DFT results

crystal  symmetry  case  method  remark  result
beta-trisilicon tetranitride  -  Ir(i) defect, total magnetization (μB): 2 for q = +1, 1 for q = 0  HISS  such values missed their lab check  emission width at 0 K (electron capture at charge +1) 0.40 eV; emission width at 0 K (hole capture at charge 0) 0.48 eV
CH adsorbed on Ir(111) precovered with 7.8 CH per nm²  -  1.03 nm² cell  rev-vdW-DF2  -  net Bader charge on the adsorbate -0.29 e; work function change on adsorption -0.16 eV; highest harmonic wavenumber of the adsorbate 3009 cm-1
reaction [In(H2O)6]³⁺ + C2H4NO2⁻ ⇌ [In(C2H4NO2)(H2O)4]²⁺ + 2 H2O in aqueous solution  -  ligand, in any protonation state: acetohydroxamate  ωB97M-V/SMD//B3LYP-D4 with no outer waters  this method missed its lab check; the method's mean absolute error on like measurements is 8.1 log units  log10 of the binding constant at 25 °C 23.3; standard Gibbs energy of reaction at 25 °C -132.9 kJ/mol
Ru (elemental ruthenium)  No. 194  self-supporting film (orientation (10-10), thickness 1.17 nm), 10 atomic layers, both surfaces Ru-terminated and cleaved 0.78 Å above the next layer, T = 300 K, transport along [1-210]  RPBE on rescaled r2SCAN geometries  not checked against measurements; functionals differ widely on its moments  ballistic conductance per width 20.4 G₀/nm; ballistic conductance per cross-sectional area 1.34 ×10¹⁵ S/m²; ratio to the bulk's ballistic conductance per area 0.932; ratio to the bulk's conductivity (at the same constant relaxation time) 0.665; share of the ballistic conductance in the majority spin channel 51 %